DFT results

DFT-PBE predicts that a neutral boron-site vacancy (VB) in Cr23C6-type Ni23B6 (calculated in a cell of 29 atoms) has a largest on-site spin moment of 0.507 μB.